Q: What does HSE06 give for Al2ZrO5 (Cmcm, #63) (+1% biaxial strain in the (001) plane, other dimensions held)?
A: The computed smallest direct gap is 6.597 eV.